Calculated properties

[r²SCAN on rescaled PBEsol geometries] cubic Co (Fm-3m) (remark: not checked against measurements): bulk Sharvin conductance per unit area in the [001] direction at room temperature = 1.26 ×10¹⁵ S/m²
[rev-vdW-DF2//r²SCAN+rVV10] Si(111), with one H on each top Si atom, after replacing 5.2 H per nm² by Cl, 1.15 nm² cell (remark: r2SCAN+rVV10 missed its lab check on level shifts): vacuum level shift relative to the unmodified surface, referenced to the electrostatic potential deep in the slab = 0.86 eV
[CCSD(T)//ωB97X-D3(BJ)] gas-phase dissociative ionization e⁻ + SiF2(OMe) → SiF2 + OCH3⁺ (rearranged) + 2 e⁻ (remark: not checked against measurements): reaction threshold energy from thermochemistry at 0 K = 10.02 eV
[DFT-r2SCAN] amorphous InGaZnO4, O atom (bonded to 1 In, 1 Ga and 1 Zn; 3.24 Å from the defect) at an O vacancy (charge 0; the missing O was bonded to 2 Ga and 1 Zn; nearest metals In at 2.1 Å, Zn at 2.1 Å, Ga at 2.2 Å, Ga at 2.9 Å and In at 3.2 Å) (remark: not checked against measurements; a learned potential made the glass; with the core hole its sign may differ): initial-state contribution to the O 1s binding energy shift from the average over O atoms in the defect-free film = -0.07 eV, initial-state oxygen 1s core-electron binding energy minus that of the same atom without the defect = 0.04 eV
[unimolecular rate theory on ωB97M(2)//PBE0-D3(BJ)] gaseous Ni(dmap)2, 10 Pa in 100 Pa of N2, dmap: 1-dimethylamino-2-propoxide (remark: the same calculation in ωB97M-V missed its lab check on main-group rates; faster routes may be missing; the fastest channel needs a change of spin, so may be far slower; a ground state's spin is unsure): log10 k_uni (k_uni in s⁻¹, summed over all one-step decomposition channels) at 100 °C = -17.2, log10 k_uni (k_uni in s⁻¹, summed over all one-step decomposition channels) at 200 °C = -8.7, log10 k_uni (k_uni in s⁻¹, summed over all one-step decomposition channels) at 300 °C = -3.2, log10 k_uni (k_uni in s⁻¹, summed over all one-step decomposition channels) at 400 °C = 0.1, thermal decomposition temperature, defined by k = 0.01 s⁻¹ for total one-step unimolecular decomposition = 330 °C
[rev-vdW-DF2//r²SCAN+rVV10] Ta(NtBu)(NEtMe)3 adsorbed on α-cristobalite SiO2(101) with 4.9 single silanols per nm², coverage 0.61 per nm², intact (remark: the same calculation in r2SCAN+rVV10 missed its lab check): E_ads (negative for stable adsorption) = -1.03 eV
[r²SCAN + Kubo-Greenwood on PBEsol geometries] TiSi2 (Cmcm), randomly placed Ti vacancies, 6.1 per 100 lattice sites, or 18% of the Ti sites, atoms at rest, averaged over directions (remark: not checked against measurements): residual (zero-temperature) resistivity = 165 μΩ cm, residual resistivity per unit defect concentration = 27 μΩ cm per % of sites
[RPBE on rescaled r²SCAN geometries] cubic Rh (Fm-3m), interstitial O-O pair, 108-site supercell, 2.23 Å apart, sharing 2 host neighbours, each O beside 4 Rh (remark: not checked against measurements; the interaction reaches far, so further shells and periodic images may matter): pair binding energy (positive when binding is favorable) = -0.189 eV
[LAK on r²SCAN geometries] amorphous oxide of Ga and Zn in the atomic ratio 1:2, O atom (bonded to 1 Ga and 3 Zn; 3.24 Å from the defect) at an O vacancy holding one H (charge -1; as H on metal; the missing O was bonded to 2 Ga and 2 Zn; nearest metals Ga at 1.8 Å, Zn at 2.6 Å, Zn at 2.8 Å, Zn at 3.3 Å and Zn at 3.4 Å) (remark: such values missed their lab check; a learned potential made the glass; metals trap two of the electrons, and in HSE06 such forms are almost never as stable as charge +1; includes a lasting rearrangement of the glass; the sign means little, as η is near 1): ¹⁷O C_Q = 2.37 MHz
[r²SCAN on r²SCAN+rVV10 geometries] clean Ru(0001) surface, surface Ru atom (bonded to H and 9 Ru, and to C of the adsorbate; level with the adsorbate-free surface's top heavy atom; one of 4 alike) beside the adsorbed product of the step ZnEt* → Zn* + Et* (earlier: ZnEt2 dissociates at its bond to Et), coverage 0.99 per nm² (remark: the product may have lower forms): atoms-in-molecules (AIM) charge on Ru in the ground state = 0.05 e, atoms-in-molecules (AIM) charge on Ru with the core vacancy present and its charge counted = -0.23 e, range (max − min) of Ru 3d5/2 shifts over like atoms in the initial-state approximation = 0.07 eV
[transition-state theory on r²SCAN+rVV10] clean (100) surface of TiN, (benzene)(1,3-cyclohexadiene)ruthenium adsorbed on a full inhibitor layer of bis(dimethylamino)dimethylsilane (bound by SiMe2(NMe2)2 → SiC4H12N* + C2H6N*; 1.1 per nm²), less one molecule per cell,, 1.78 nm² cell, gas at 10 Pa (remark: not checked against measurements; with estimated vibrations): log₁₀ of the equilibrium fractional surface coverage of the undissociated molecule at 250 °C, reactions excluded = -5.5
[RPBE//rev-vdW-DF2] decomposition of adsorbed SiHCH2CHCH2 to adsorbed CH2CHCH2 and adsorbed SiH on Ni/Si-terminated NiSi(111) (remark: the surface itself rearranges): barrier height from the adsorbed reactant to the transition state = 0.86 eV
[PBE0-D3(BJ)/SMD//B3LYP-D4 with 12 explicit outer waters] reaction [Fe(H2O)6]³⁺ + C3H4N2 ⇌ [Fe(C3H4N2)(H2O)5]³⁺ + H2O in aqueous solution, ligand, in any protonation state: imidazole (remark: the same calculation in ωB97M-V/SMD missed its lab check; the method's mean absolute error on like measurements is 2.2 log units): log₁₀ K_bind (25 °C) = 3.7
[PBE0-D3(BJ)//ωB97X-D3(BJ)] gas-phase dissociative electron attachment e⁻ + ZrCl4(OMe2) → ZrCl4⁻ + Me2O (remark: not checked against measurements): reaction threshold energy from thermochemistry at 0 K = -0.90 eV
[r²SCAN+rVV10] silicon and tin co-doped ZrO2, monoclinic P21/c polymorph, 6.25% and 6.25% of cation sites respectively, stress-free, one quasi-random Zr28Si2Sn2O64 cell (remark: the monoclinic phase is strongly distorted; a more distorted form of the stress-free monoclinic phase is lower): calculated density = 5.780 g/cc, effective infrared-active mode frequency = 350 cm-1
[DFT-HSE06] cubic diamond (C), Ru_{i} center (remark: a lower state may be missing; not converged with the cell's size; this method missed its lab check on levels): free-to-bound emission linewidth at room temperature (electron capture in charge state +1) = 0.27 eV
[PBEsol + transition-state theory with r²SCAN vibrations] cubic RuAl (Pm-3m), 0.2 at.% excess Al (remark: the same calculation in r2SCAN missed its lab check on diffusion in compounds; uses lower magnetic states in which it wasn't relaxed; a lower path may exist): diffusion activation energy Q of Al for net transport, not tracer diffusion, at 300 °C = 3.30 eV, log10 of the mass-transport (non-tracer) diffusion coefficient of Al in cm²/s at 100 °C = -49.7, log10 of the mass-transport (non-tracer) diffusion coefficient of Al in cm²/s at 300 °C = -34.2, log10 of the mass-transport (non-tracer) diffusion coefficient of Al in cm²/s at 400 °C = -29.9
[RPBE//rev-vdW-DF2] MoF6* on C2H5-precovered Mo(110), 3.6 C2H5 nm⁻², 1.12 nm² cell (remark: the same calculation in rev-vdW-DF2 missed its lab check on clean surfaces; the layer rearranges into a higher form than its reference, and a lower one may exist; it binds differently on the clean surface): change in adsorption energy relative to the clean surface (positive = weaker binding) = 0.42 eV
[scalar-relativistic ωB97M-V] isolated Tc⁰–Hg⁰ atom pair, lowest electronic state found, relative to the separate atoms (remark: not checked against measurements): V(r = 0.4 Å) = 7819.0 eV, V(r = 0.45 Å) = 5446.2 eV, V(r = 0.5 Å) = 3887.7 eV, V(r = 0.6 Å) = 2136.0 eV, V(r = 0.7 Å) = 1240.9 eV, V(r = 0.8 Å) = 732.7 eV
[LAK on r²SCAN geometries] amorphous In-Ga-Zn-O (In:Ga:Zn = 1:2:1), O atom (bonded to 2 In, 1 Ga and 1 Zn; 2.94 Å from the defect) at an O vacancy (charge 0; the missing O was bonded to 1 Ga and 3 Zn; nearest metals Zn at 1.5 Å, Zn at 1.6 Å, Zn at 1.6 Å, Ga at 2.7 Å and In at 3.5 Å) (remark: such values missed their lab check; a learned potential made the glass): ¹⁷O C_Q = -2.63 MHz
[LDA on r²SCAN geometries] cubic ZnS (F-43m), γ-line for a rigid shift of 1/6[11-2] on the (111) plane, in the glide set, under 2% tensile biaxial strain in the plane (remark: not checked against measurements): γ_usf with in-plane atomic positions held fixed and relaxation along the plane normal = 804 mJ/m², GSFE at full slip (normal relaxation only) = 22.6 mJ/m²
[r²SCAN + a Boltzmann size-effect model] tetragonal YCu2Si2 (I4/mmm), averaged over orientations, single crystal with fully diffuse surfaces (remark: not checked against measurements; its bulk resistivity comes from a calculation that missed its lab check): square-wire resistivity at 295 K and 5 nm linewidth = 40.8 μΩ cm, square-wire resistivity at 295 K and 10 nm linewidth = 25.3 μΩ cm, square-wire resistivity at 295 K and 20 nm linewidth = 17.4 μΩ cm, square-wire resistivity at 295 K and 50 nm linewidth = 12.7 μΩ cm
[scalar-relativistic MP2] isolated Cd⁰–Pt⁰ atom pair, lowest electronic state found, classical scattering by the repulsive part of the potential, by centre-of-mass energy (remark: not checked against measurements; less sure, as one determinant describes the pair poorly): MTCS at 100 eV = 5.56 Å², MTCS at 300 eV = 3.66 Å²
[DFT-r2SCAN] a-HfO2/a-InGaZn4O7 interface with a nearby oxygen vacancy, 6.6 Å into the amorphous InGaZn4O7 from interface 2, at a site bonded to 1 Ga + 1 In + 2 Zn (remark: one site in one model; one charge is only metastable; the glass itself may hold the carrier; a lower structure may be missing; the same calculation in HSE06 missed its lab check): thermodynamic charge-state transition energy (+2/+1) measured from the valence band top of amorphous InGaZn4O7 = 2.19 eV, thermodynamic charge-state transition energy (+2/0) measured from the valence band top of amorphous InGaZn4O7 = 1.63 eV